Ga_Cd-doped wurtzite CdSe (P63mc, 6.25% of Cd sites, 1.1×10²¹ cm⁻³), periodic array of neutral dopants, at the undoped r2SCAN+rVV10 lattice, no spin-orbit coupling
functional: r2SCAN
remark: the same calculation in HSE06 missed its lab check; the mass is rough, as the band is strongly mixed
electron optical effective mass: 0.482 m₀
bare free-carrier plasmon energy: 1.77 eV

2H-WS2 (P63/mmc) with I on 6.25% of the S sites (2.3×10²¹ cm⁻³), bulk layered crystal, periodic array of neutral dopants, at the undoped r2SCAN+rVV10 lattice, no spin-orbit coupling
functional: LAK on r2SCAN+rVV10 geometries
remark: the same calculation in HSE06 missed its lab check; the sampled k-points may miss some valleys
electron optical effective mass: 0.585 m₀
bare free-carrier plasmon energy: 2.33 eV

Hf-doped ZnO (P63mc, 6.25% of Zn sites substituted, 2.6×10²¹ cm⁻³), periodic array of neutral dopants, at the undoped r2SCAN lattice, site symmetry 3m, no spin-orbit coupling
functional: LAK on r2SCAN geometries
remark: the same calculation in HSE06 missed its lab check; another form is close in energy, and other methods may prefer it
electron optical effective mass: 0.767 m₀
bare free-carrier plasmon energy: 3.08 eV

MgZnO2 (Pmc21) with Si on 12.5% of the Mg sites (2.6×10²¹ cm⁻³), ordered alloy, periodic array of neutral dopants, at the undoped r2SCAN lattice, no spin-orbit coupling
functional: HSE06 on r2SCAN geometries
remark: this method missed its lab check
electron optical effective mass: 0.783 m₀
bare free-carrier plasmon energy: 3.05 eV